Computed values

Task: estimate the PBEsol ΔSCF on HSE06 geometries result for an Al atom (bonded to 4 O at 1.72 to 1.84 Å; 2.1 Å from the defect's centre; 1.9 Å into the amorphous Al2O3 from the interface) at an O vacancy (charge 0; 0.1 Å into the amorphous In3GaZn2O8 from the interface) in a stack of Al2O3 on In3GaZn2O8 (both amorphous) (remark: atoms' shifts narrowly missed their lab check; one small model of the interface; not converged with the cell's size; the frozen core made Al's shifts 12% off in test molecules).
Answer: EB(Al 2p, with defect) − EB(Al 2p, same atom without defect) 0.46 eV, initial-state contribution to the Al 2p core-level shift relative to the same atom without the defect 0.62 eV and final-state component of the Al 2p CLS vs. the same atom in the defect-free cell -0.16 eV

Q: What does optB88-vdW//rev-vdW-DF2 give for the splitting of surface-bound AlF into adsorbed aluminum and fluorine atoms on Rh(211) (remark: this method puts whole depositions too far uphill)?
A: The reaction energy with each species adsorbed separately is 1.25 eV.

Q: What does r2SCAN+rVV10//rev-vdW-DF2 give for CH3NC(CH3)NC adsorbed on Ni(111) (remark: the same calculation in rev-vdW-DF2 missed its lab check)?
A: The formation energy w.r.t. CH4(g) + NH3(g) + H2(g) is 4.86 eV.

Task: estimate the r2SCAN result for a Zn atom (bonded to 4 O; 3.66 Å from the defect) at interstitial H (charge -1; as H on metal; nearest metals Zn at 1.6 Å, Ga at 1.7 Å, Zn at 3.0 Å, Zn at 3.2 Å and Ga at 3.3 Å) in amorphous form of InGaZnO4 (remark: such values missed their lab check; a learned potential made the glass; usually not the lowest form at this charge).
Answer: ⁶⁷Zn C_Q -28.3 MHz and quadrupolar asymmetry 0.70